Simulation summary

We ran perturbation theory (r²SCAN) on OsTe4W2 (space group P1, #1) and found that its ε∞ (AMSET input) is 17.4. We ran perturbation theory (r²SCAN) on Au3S3Sb (space group R3c, #161) (temperature: 600, bands: hse06, carriers: electrons, doping: 19) and found that its ε∞ (AMSET input) is 10.9. We ran perturbation theory (r²SCAN) on half-Heusler BiNiSc (temperature: 300, bands: hse06, carriers: holes, doping: 19) and found that its ε∞ (AMSET input) is 19.6. When Ag3Ga2InSe6 (space group I-4, #82) is calculated with perturbation theory (r²SCAN), the ε∞ (AMSET input) is 7.9.